FeO₆Sr₂Ta (space group P2₁/c) was studied in r²SCAN, where its largest atomic moment equals 3.94 μB, its magnetisation equals 0.00 T and its lead of parallel spins over the best other order equals -31 meV per magnetic atom.

Within r2SCANh, ordered AgGaSe₁.₅S₀.₅ (space group C2) is found to have a calculated least direct gap of 1.68 eV, a calculated band gap with spin-orbit coupling of 1.65 eV, a density of 5.43 g/cm³ and an energy above competing phases of 2 meV/atom.

The (110) surface of Cr6O11 (space group P-1) was studied in r²SCAN, where its surface energy equals 1.34 J/m².

A (10-10)-oriented surface of In₃Pt₂ (space group P-3m1) was studied in r2SCAN+rVV10, where its surface energy equals 1.28 J/m².

Within r2SCAN+rVV10, TlSeS (space group C2) is found to have a net magnetic moment of 0.00 μB per atom.

Within r2SCAN+U, FLi₂NiO₂ (space group C2/m) is found to have a density of 4.14 g/cm³ and an energy above competing phases of 8 meV/atom.

Within HSE, Bi₄S₇Sr (space group Cm) is found to have a calculated band gap of 1.62 eV.

CsKTe (space group P4/nmm) was studied in strained cells' stresses (r2SCAN+rVV10), where its longitudinal modulus, as AMSET was given it equals 22 GPa.